DFT results

Within r²SCAN, the (100) orthorhombic Pb2SSe2Sn surface (space group Imm2) (slab thickness = 6.3 Å) is found to have a γ_surf of 0.52 J/m².

A N-on-C substitution (NC) in hexagonal CCo3CuLa (space group P6/mmm) (1 in every 6 substituted) was studied in GGA-PBEsol, where its ΔE_sub equals -0.37 eV.

Within SevenNet-0 (machine-learned potential), the (110) surface of Sc4FeAl3 (space group P4/mmm) (4.5 Å film) is found to have a γ_surf of 1.22 J/m².

Within r2SCAN+rVV10, an ultrathin sheet of rhombohedral F8MgNi3 (space group R-3m) (1-layer slab) is found to have a maximum local spin moment of 1.748 Bohr magnetons.

Within DFT-LDA, the (11-20) rhombohedral Au3RbSi surface (space group R3m) (slab thickness = 6.8 Å) is found to have an ionization potential of 4.06 eV.

An O-on-F substitution (O_F) (site 3 of 3) in monoclinic B2F8V (space group C2/m) (O doping level: 3.12%) was studied in HSE12s, where its theoretical E_LUMO − E_HOMO equals 3.356 eV, its total spin moment per cell equals 11 Bohr magnetons and its maximum local spin moment equals 2.482 Bohr magnetons.

triclinic CGe4Si4Sn (space group P1) was studied in GFN1-xTB (tight binding), where its mixing energy relative to Si5CGe4 and Sn5CGe4 in the I-4 structure equals -42.33 meV/atom.

the (100) tetragonal BCCuY surface (space group P4/nmm) (slab thickness = 8.9 Å) was studied in HSE, where its work function Φ equals 3.61 eV.

Ti substituting for Sn in L12 Ni3Sn (space group Pm-3m) (12.5% Ti) was studied in HISS, where its D(E) averaged from about 0.4 eV below to about 0.4 eV above E_F equals 0.327 states/eV per atom.

An Al-on-Nb substitution (AlNb) (7-fold site) in tetragonal Nb5Se4 (space group I4/m) (1 in every 15 substituted) was studied in GGA-PBEsol, where its ΔE_sub equals 1.40 eV.

monoclinic Cl4O2PdPt3 (space group C2/m) was studied in GGA-PBEsol, where its hole eff. mass (directional harmonic avg.) equals 1.608 mₑ and its mixing energy relative to Pd2OCl2 and Pt2OCl2 in the I41/amd structure equals -2.700 meV/atom.

A K-on-Sc substitution (KSc) (site 1 of 2) in rhombohedral O6ScY3 (space group R-3) (1 in every 4 substituted) was studied in r2SCAN+D3(BJ), where its total spin moment per cell equals 2 Bohr magnetons and its maximum local spin moment equals 0.228 Bohr magnetons.

A Zr-on-Ti substitution (ZrTi) in hexagonal Co3SiTi2 (space group P6_3/mmc) (1 in every 12 substituted) was studied in r2SCAN+rVV10 (remark: doubtful: it includes the strain energy of another functional's geometry), where its ΔE_sub equals 0.13 eV.

Within M06-SX, monoclinic BaBi4CaSr2Zn2 (space group Cm) is found to have a theoretical VBM–CBM gap of 0.19 eV.

A neutral As-on-Ga antisite (AsGa) (site 1 of 8) in monoclinic ordered GaP0.25As0.75 (space group Cm) (32-atom cell, chemical potentials of the pure elements) was studied in r²SCAN, where its energy of formation equals 2.57 eV.

Within HLE17, an ultrathin sheet of trigonal F2O6P2Sn (space group P-3) (1-layer slab) is found to have a CBM depth below vacuum of 5.70 eV.

orthorhombic PtSi2 (space group Pnnm) was studied in HSE, where its D(E) averaged from about 0.2 eV below to about 0.2 eV above E_F equals 0.268 states/eV per atom.

the (110) tetragonal CoPd3 surface (space group P4/mmm) (slab thickness = 3.8 Å) was studied in GGA-PBEsol, where its net magnetization equals 0.74 μB per atom.

Within WC, a Ca-on-Hf substitution (CaHf) in orthorhombic perovskite HfO3Sr (space group Pnma) (1 in every 8 substituted) is found to have a total spin moment per cell of 2 Bohr magnetons and a maximum local spin moment of 0.193 Bohr magnetons.

tetragonal Bi2O2Se (space group I4/mmm) was studied in HSE, where its theoretical maximum bandgap in the neighbourhood of the Fermi energy equals 1.109 eV and its theoretical E_LUMO − E_HOMO equals 1.109 eV.

An In-on-Sr substitution (InSr) in double perovskite AlO6Sr2Ta (In doping level: 25%) was studied in HSE (remark: doubtful), where its theoretical maximum bandgap in the neighbourhood of the Fermi energy equals 1.455 eV, its total spin moment per cell equals 0.500 Bohr magnetons and its maximum local spin moment equals 0.260 Bohr magnetons.

Within GGA-PBEsol, a neutral B vacancy (VB) in monoclinic B2Ba3Rh7 (space group C2/m) (36-atom cell, chemical potentials of the pure elements) is found to have an energy of formation of 2.65 eV.

A neutral C interstitial defect (C_i) in monoclinic NiS8Zr4 (space group C2/m) (supercell of 26 atoms) was studied in BEEF-vdW, where its D(E) averaged from about 0.4 eV below to about 0.4 eV above E_F equals 0.385 states/eV per atom.

Within MACE-MPA-0 (machine-learned potential), YRhNiB2C (space group I-4m2) is found to have a Voigt–Reuss–Hill shear modulus of 73.32 GPa, an aggregate Young's modulus Y (VRH) of 193.4 GPa, a stiffness matrix element C11 of 262.0 GPa, a stiffness matrix element C12 of 151.0 GPa, a stiffness matrix element C13 of 121.0 GPa and a stiffness matrix element C33 of 294.5 GPa.